{"compound": "bond cleavage in adsorbed SiCl2F yielding SiClF* + Cl* on the Mo/Si termination of tetragonal MoSi2(110)", "method": "rev-vdW-DF2", "dTS(Si-Cl), breaking bond [Å]": 2.92, "magnitude of the TS imaginary frequency with the slab atoms held fixed [cm-1]": 66, "net QTAIM charge on the adsorbate in the transition state [e]": -0.62, "ΔE_ZPE‡ for the forward reaction [eV]": -0.01}
{"compound": "amorphous In-Ga-Zn oxide (In:Ga:Zn = 3:1:1)", "system": "Ga atom (bonded to 5 O; to 6 O without the defect; 2.21 Å from the defect) at an O vacancy holding one H (charge +1; as H on metal; the missing O was bonded to 1 In and 2 Ga; nearest metals Ga at 1.9 Å, Ga at 2.2 Å, In at 2.8 Å, In at 3.4 Å and In at 3.5 Å)", "method": "r2SCAN", "remark": "such values missed their lab check; a learned potential made the glass", "⁷¹Ga quadrupolar coupling constant C_Q [MHz]": 20.9, "asymmetry ηQ of the quadrupole coupling tensor": 0.76}
{"compound": "gas-phase insertion reaction of SiHCl with SiBr4 giving SiHBrClSiBr3", "method": "ωB97M-V//ωB97X-D3(BJ)", "298 K reaction enthalpy [kJ mol⁻¹]": -190.8, "Gibbs free energy of the products relative to the reactants at 100 °C and 1 bar [kJ mol⁻¹]": -133.5, "Gibbs free energy of the products relative to the reactants at 200 °C and 1 bar [kJ mol⁻¹]": -117.0, "Gibbs free energy of the products relative to the reactants at 300 °C and 1 bar [kJ mol⁻¹]": -100.6, "Gibbs free energy of the products relative to the reactants at 400 °C and 1 bar [kJ mol⁻¹]": -84.1}
{"compound": "Si", "space_group": "Fd-3m", "system": "Ta on Si's site at the Frank partial of vacancy type, Burgers vector 1/3⟨111⟩, line along ⟨110⟩, fault plane (111), core structure: 5/7 ring, with every atom fourfold, one defect per 15.4 Å of line", "method": "r2SCAN", "remark": "this method missed its lab check", "binding energy to the dislocation (positive = attractive) at a Fermi level 0.15 eV above the VBM [eV]": 2.24, "binding energy to the dislocation (positive = attractive) at a Fermi level 0.54 eV above the VBM [eV]": 2.12}
{"compound": "supported 5-atom Ni cluster on hydroxylated m-HfO2(-111) bearing 2.3 terminal and 2.3 bridging OH groups per square nanometre", "system": "most stable three-dimensional or standing geometry", "method": "r²SCAN+rVV10", "shortest intracluster Ni–Ni distance [Å]": 2.23, "closest contact with a surface O atom [Å]": 1.95, "total Bader charge of the cluster [e]": 0.30, "μ_spin(cluster), Hirshfeld [μB]": 4.0, "adhesion energy of the cluster to the support, without cluster relaxation energy (positive = attractive) [eV]": 5.00}
{"compound": "Re", "space_group": "#194", "system": "freestanding 1.91-nm-thick (10-10)-oriented thin film, 16-atomic-layer slab, Re-terminated on both sides with an unrelaxed first interlayer spacing of 0.80 Å", "method": "r2SCAN", "N(EF) [states/(eV atom)]": 0.763}
{"compound": "fluorinated α-Al2O3(0001), θ(F) = 10.2 nm⁻²", "system": "ligand transfer F* + AlH(CH3)2 → H* + AlF(CH3)2, which hands H to a top Al atom (originally bonded to 2 O and 2 F), simulation cell with a 1.37 nm² cross-section parallel to the surface", "method": "RPBE//r²SCAN+rVV10", "remark": "r2SCAN+rVV10 missed its lab check on barriers; a higher saddle may lie on the way; a lower path may exist; the saddle may be that of another motion; the starting site has a lower form", "intrinsic activation energy (relative to the adsorbed reactant) [eV]": 0.29, "TS energy relative to separated reactants [eV]": -0.79, "reverse reaction barrier with the products still adsorbed [eV]": 0.37, "max_(i<j) (Ej − Ei) along the reaction path, including desorption [eV]": 0.88}
{"compound": "cation-codoped polar orthorhombic ZrO2 containing La (12.5% of cation sites) and Mo (6.25% of cation sites)", "system": "stress-free, Zr26La4Mo2O64 SQS supercell, one configuration", "method": "r²SCAN+rVV10", "Bader charge of La (average) [e]": 2.16, "Bader charge of Zr (average) [e]": 2.68, "Bader charge of Mo (average) [e]": 2.83, "Bader charge of O (average) [e]": -1.31}
{"compound": "Ag(111) surface carrying 6.9 adsorbed nitrogen atoms per nm², with no termination before adsorption", "system": "simulation cell with a 0.86 nm² cross-section parallel to the surface", "method": "r²SCAN+rVV10", "remark": "a rebuilt layer, which a real surface needn't reach", "initial-state mean Bader charge of the surface silver atoms that go on to bond 1 added N [e]": 0.02, "Q_Bader (mean, after modification) of surface Ag bonded to 1 added N [e]": 0.17, "mean Ag–Ag back-bond length before modification, for back bonds that stay intact, surface Ag bonded to 1 of the added N [Å]": 2.880, "post-modification average Ag–Ag back-bond distance (unbroken bonds) at surface Ag sites with 1 added N [Å]": 2.914}
{"compound": "a 2-atom Sb cluster on bare rutile TiO2(110)", "system": "lowest form found, unreacted with the surface", "method": "PBEsol", "remark": "the same calculation in r2SCAN+rVV10 missed its lab check; depends on the slab's thickness", "energy gain per atom on clustering of isolated adatoms (positive if clustering is favorable) [eV]": 0.54, "E_detach (one atom to an isolated adatom) [eV]": 1.08, "per-atom atomisation energy of the adsorbed cluster into gas-phase atoms, leaving the clean slab [eV]": 2.15}
{"compound": "β-Si3N4(0001) surface terminated with 6.0 NH2 and 6.0 NH per nm²", "system": "those unreacted N-H bonds that were held in place (14 per cell) around the step N-H* + N-Hf(NH2)3* → (N)2Hf(NH2)2* + NH3 (earlier: HfCl4 binds at N-H and loses Cl as HCl, then NH3 replaces the grafted group's Cl with NH2, releasing HCl (three times)), cell covering 1.5 square nanometres", "method": "finite-field PBEsol", "remark": "not checked against measurements; each bond is taken as a local mode", "total IR absorption intensity of these bonds' stretches in the step's initial state (E-field along the surface normal) [km/mol]": 99}
{"compound": "α-quartz SiO2", "space_group": "#154", "system": "(C_Si + K_i) complex, charge 0, spin 1/2, about C1 symmetry, nucleus: K with 7 O at 2.35 to 2.80 Å and 1 C at 3.04 Å, part of the defect, 3.04 Å from the atom with the most spin", "method": "DD-PBE0 on HSE06 geometries", "remark": "the isotropic part lacks core polarization", "³⁹K isotropic hyperfine parameter a [MHz]": 2.87, "b for ³⁹K (A∥ = a + 2b) [MHz]": 0.22}
{"compound": "gaseous GaMe(OSiH3)", "system": "name: methyl(siloxo)gallium", "method": "binary-encounter-Bethe (BEB) theory on G0W0 levels//ωB97X-D3(BJ)", "remark": "not checked against measurements", "total ionization cross section at an incident electron energy of 50 eV [Å²]": 11.8, "total ionization cross section at an incident electron energy of 70 eV [Å²]": 12.4, "total ionization cross section at an incident electron energy of 100 eV [Å²]": 12.1, "total ionization cross section at an incident electron energy of 200 eV [Å²]": 9.71, "total ionization cross section at an incident electron energy of 500 eV [Å²]": 5.90, "total ionization cross section at an incident electron energy of 1000 eV [Å²]": 3.67}
{"compound": "gaseous SeMe(NEt2)", "system": "name: (diethylamido)(methyl)selenium", "method": "binary-encounter-Bethe (BEB) theory on G0W0 levels//ωB97X-D3(BJ)", "remark": "not checked against measurements", "total ionization cross section at an incident electron energy of 70 eV [Å²]": 22.3, "total ionization cross section at an incident electron energy of 100 eV [Å²]": 21.4, "total ionization cross section at an incident electron energy of 200 eV [Å²]": 16.6, "total ionization cross section at an incident electron energy of 500 eV [Å²]": 9.55, "total ionization cross section at an incident electron energy of 1000 eV [Å²]": 5.74}
{"compound": "short-circuited V/KNbO3/V heterostructure (tetragonal P4mm film, all layers (001)-oriented)", "system": "17 cation planes thick, ending in KO, bcc V strained to fit the film, started as one domain, polarity named as it started", "method": "PBEsol on r²SCAN+rVV10 geometries", "remark": "not checked against measurements; the electrode is strained by up to 5.8%; the film split into two opposed domains, so its polarization and field are only means; sensitive to the k-mesh; carriers spilled into the film in r2SCAN+rVV10, so barriers and fields reflect a pinned band edge, not the interface; rough, as the potential in the film isn't linear", "out-of-plane E-field in the film (negative if depolarizing) [MV/cm]": 0.0}
{"compound": "AlH(CH3)2(ads) → Al(CH3)2(ads) + H(ads) on iPr-amd-precovered (1.2 nm⁻²) Al/Ni-terminated NiAl(110)", "system": "1.64 nm² cell, iPr-amd: N,N'-diisopropylacetamidinate", "method": "rev-vdW-DF2", "dTS(Al-H), breaking bond [Å]": 2.60, "magnitude of the TS imaginary frequency with the slab atoms held fixed [cm-1]": 235, "net QTAIM charge on the adsorbate in the transition state [e]": 0.03, "ΔE_ZPE‡ for the forward reaction [eV]": -0.04}